Relaxed structures from a DFT study of H on As's site in InAl3As4 (P-43m)

They can include metastable forms and reference structures, such as a clean host or a free molecule. Learned potentials proposed many of the starting structures, and made any amorphous part.

A periodic cell (Al18As23HIn6, charge -1, atomic moments summing to 0.4 μB), relaxed in r2SCAN:
48
Lattice="-5.7807 -5.7807 5.7807 -5.7807 5.7807 5.7807 -5.7807 0 -11.5614" pbc="T T T"
As -7.25 -1.435 -10.068
As -7.377 1.473 -7.233
Al -8.569 -2.837 -5.955
In -5.759 0.023 -5.766
Al -8.727 2.93 -5.793
H -9.441 -3.896 -5.138
In -11.197 -5.247 -4.906
As -7.286 -1.506 -4.307
As -10.061 1.498 -4.288
Al -11.734 -3.095 -3.04
Al -8.709 -0.042 -2.911
Al -11.578 2.893 -2.936
Al -5.787 2.854 -2.886
Al -2.816 0.017 -2.775
As -10.127 -1.657 -1.652
As -7.393 -4.327 -1.602
As -13.012 1.474 -1.596
As -4.3 -1.515 -1.49
As -7.313 1.462 -1.49
As -10.085 4.214 -1.462
As -15.955 -1.282 -1.243
In -11.567 -0.081 -0.079
Al -8.71 -2.918 -0.044
Al -8.675 2.862 0.042
In -5.773 0.013 0.061
As -10.01 -4.297 1.549
As -13.052 -1.552 1.491
As -7.322 -1.534 1.496
As -10.089 1.447 1.491
As -7.291 4.278 1.545
As -4.299 1.578 1.569
Al -14.6 -0.119 2.785
Al -5.854 -2.937 2.943
Al -8.688 -0.016 2.902
Al -2.927 -0.02 2.881
Al -11.595 2.865 2.875
Al -5.764 3.005 3.033
As -4.327 -1.487 4.247
As -10.087 -1.519 4.282
As -7.305 1.514 4.296
As -7.151 -4.359 4.486
Al -8.674 -2.902 5.766
In -11.61 0.011 5.759
In -5.819 -0.016 5.81
Al -8.661 2.923 5.82
As -7.378 -1.483 7.307
As -10.101 1.518 7.294
Al -8.767 -0.013 8.73
